{"compound": "CoSnZr", "space_group": "I4/mcm", "system": "disordered solid solution", "method": "r²SCAN", "E_f [eV atom⁻¹]": -0.21}
{"compound": "Ba2SrWO6", "space_group": "R-3", "method": "r²SCAN", "E_f [eV atom⁻¹]": -2.99}